First-principles data

Formula; Symmetry; System; Functional; Remark; Result; experiment
NiAs-type molybdenum mononitride; P63/mmc; uniaxially strained by +2% along [1-100], zero transverse strain; RPBE; doubtful: the k-mesh, or the interpolation on it, may be too coarse; "electronic DOS in a window of about ±0.2 eV centered on the Fermi energy 0.489 states/eV per atom; average band velocity magnitude at E_F 6.641 10⁵ m/s"; -
AlCuLi6; P-6m2; -; optB88-vdW; -; electronic DOS in a window of about ±0.2 eV centered on the Fermi energy 0.392 states/eV per atom; -
BaTi2HfO6; R32; at 3 GPa; DFT-PBEsol; -; "electronic DOS in a window of about ±0.2 eV centered on the Fermi energy 0.428 states/eV per atom; electron spin polarization in an energy window around E_F 30.93 %; largest local magnetic moment (spin contribution) 0.533 Bohr magnetons"; -
Sn3Si7; I-4m2; uniaxially strained by +1.5% along [001], zero transverse strain; optB88-vdW; -; electronic DOS in a window of about ±0.2 eV centered on the Fermi energy 0.124 states/eV per atom; -
LiNi3Cu3Sn; Amm2; -; DFT-r2SCAN; -; electronic DOS in a window of about ±0.2 eV centered on the Fermi energy 0.480 states/eV per atom; -
NiPtCoFe; Pmmm; -0.8% biaxial strain parallel to (010); DFT (LDA); -; "electronic DOS in a window of about ±0.2 eV centered on the Fermi energy 0.786 states/eV per atom; average band velocity magnitude at E_F 3.535 10⁵ m/s; electron spin polarization in an energy window around E_F -32.84 %; largest local magnetic moment (spin contribution) 2.733 Bohr magnetons"; -
AlCuTi2; Pmmm; -; DFT-PBE; -; "electronic DOS in a window of about ±0.2 eV centered on the Fermi energy 0.956 states/eV per atom; average band velocity magnitude at E_F 3.157 10⁵ m/s"; -
Cu2OSe; P-4m2; +4.5% shear strain between [100] and [001]; PBE+D3(BJ); -; "electronic DOS in a window of about ±0.2 eV centered on the Fermi energy 0.442 states/eV per atom; average band velocity magnitude at E_F 4.556 10⁵ m/s"; -
aluminium diboride; P6/mmm; +2.25% biaxial strain parallel to (10-10); DFT-PBEsol; doubtful; electronic DOS in a window of about ±0.2 eV centered on the Fermi energy 0.130 states/eV per atom; -
VLiNCl; P-6m2; -; PBE+D3(BJ); -; "electronic DOS in a window of about ±0.2 eV centered on the Fermi energy 0.460 states/eV per atom; electron spin polarization in an energy window around E_F 14.39 %; largest local magnetic moment (spin contribution) 0.733 Bohr magnetons"; -
GaW3N; Pm-3m; uniaxial strain ε = -3.6% along [001]; LDA (VWN); -; electronic DOS in a window of about ±0.2 eV centered on the Fermi energy 0.447 states/eV per atom; -
CoRu3Mo2; Cm; uniaxial strain ε = +1.6% along [010]; DFT-PBE; -; "electronic DOS in a window of about ±0.2 eV centered on the Fermi energy 1.060 states/eV per atom; elastic strain energy 3.354 meV atom⁻¹; σ (uniaxial, tension positive) 4.760 GPa"; -
VBiO3; R3m; -; DFT-PBE; -; "electronic DOS in a window of about ±0.2 eV centered on the Fermi energy 0.583 states/eV per atom; electron spin polarization in an energy window around E_F 97.93 %; largest local magnetic moment (spin contribution) 1.439 Bohr magnetons"; -
Mo3Ag; Cmmm; -; DFT (LDA); -; "electronic DOS in a window of about ±0.2 eV centered on the Fermi energy 0.650 states/eV per atom; average band velocity magnitude at E_F 6.046 10⁵ m/s"; -
Al3Ru2; I4/mmm; -; DFT-r2SCAN; doubtful; electronic DOS in a window of about ±0.2 eV centered on the Fermi energy 0.249 states/eV per atom; -
NaLaMn2O6; P4/mmm; spins ferromagnetic; DFT (LDA); doubtful; "electronic DOS in a window of about ±0.2 eV centered on the Fermi energy 0.240 states/eV per atom; electron spin polarization in an energy window around E_F 86.19 %"; -
CoRh; P-6m2; +3% biaxial strain parallel to (0001); DFT-PBEsol; -; "electronic DOS in a window of about ±0.2 eV centered on the Fermi energy 1.209 states/eV per atom; average band velocity magnitude at E_F 3.288 10⁵ m/s; electron spin polarization in an energy window around E_F -4.59 %; largest local magnetic moment (spin contribution) 1.964 Bohr magnetons; elastic strain energy 32.40 meV atom⁻¹; mean biaxial stress (tension positive) 12.93 GPa"; -
SiSn; Pmma; +1.5% biaxial strain parallel to (001); rVV10; doubtful; electronic DOS in a window of about ±0.2 eV centered on the Fermi energy 0.065 states/eV per atom; -
Cd3Zn3Sb4; P-42m; P = 6 GPa; DFT (LDA); -; electronic DOS in a window of about ±0.2 eV centered on the Fermi energy 0.237 states/eV per atom; -
Ni2PtCoSi4; Pm; uniaxial strain ε = -1% along [001]; DFT-PBEsol; -; "electronic DOS in a window of about ±0.2 eV centered on the Fermi energy 0.274 states/eV per atom; elastic strain energy 0.750 meV atom⁻¹; σ (uniaxial, tension positive) -1.849 GPa"; -
Sr2HfNbO6; P4/mmm; at 9 GPa; SCAN; -; electronic DOS in a window of about ±0.2 eV centered on the Fermi energy 0.210 states/eV per atom; -
Ge3Si2C3; Amm2; -; PW91; -; electronic DOS in a window of about ±0.2 eV centered on the Fermi energy 0.271 states/eV per atom; -
Ni2MnGa; Fm-3m; -; DFT-r2SCAN; -; "electronic DOS in a window of about ±0.2 eV centered on the Fermi energy 0.695 states/eV per atom; average band velocity magnitude at E_F 4.253 10⁵ m/s; electron spin polarization in an energy window around E_F -50.16 %; largest local magnetic moment (spin contribution) 3.748 Bohr magnetons"; ordered moment = 3.86 μB (L2_1, for Mn)
NbTaSe3; P21/m; P = 2 GPa; DFT-PBE; -; electronic DOS in a window of about ±0.2 eV centered on the Fermi energy 0.431 states/eV per atom; -
BiInAuCo; Pmn21; -; DFT-r2SCAN; -; electronic DOS in a window of about ±0.2 eV centered on the Fermi energy 0.551 states/eV per atom; -
Ag6InSn; P4/mmm; +3% biaxial strain in the (001) plane, other dimensions held; DFT-PBE; -; electronic DOS in a window of about ±0.2 eV centered on the Fermi energy 0.305 states/eV per atom; -
Nb2Sc2CN3; R-3m; -3% biaxial strain parallel to (0001); DFT-PBEsol; -; "electronic DOS in a window of about ±0.2 eV centered on the Fermi energy 0.387 states/eV per atom; elastic strain energy 32.99 meV atom⁻¹; mean biaxial stress (tension positive) -15.79 GPa"; -
triiron aluminide; Fm-3m; P = 12 GPa; DFT (LDA); -; "electronic DOS in a window of about ±0.2 eV centered on the Fermi energy 1.311 states/eV per atom; average band velocity magnitude at E_F 1.709 10⁵ m/s; electron spin polarization in an energy window around E_F 20.85 %; largest local magnetic moment (spin contribution) 2.123 Bohr magnetons"; Fe3Al (D03, Fm-3m) at ambient pressure: ordered moment = 2.14 μB (for Fe, the other Fe site, not Fe1)
In3N2As; P3m1; -; DFT-PBEsol; -; electronic DOS in a window of about ±0.2 eV centered on the Fermi energy 0.159 states/eV per atom; -
ZrHf; P-6m2; -; DFT-PBE; -; "electronic DOS in a window of about ±0.2 eV centered on the Fermi energy 0.891 states/eV per atom; average band velocity magnitude at E_F 3.326 10⁵ m/s"; -
Sn2Au3Ag3; R-3m; cell parameters taken from Ag3Cu3Sn2; DFT-PBE; -; electronic DOS in a window of about ±0.2 eV centered on the Fermi energy 0.218 states/eV per atom; -
Ta4C5; I4/m; -; PW91; -; electronic DOS in a window of about ±0.2 eV centered on the Fermi energy 0.377 states/eV per atom; -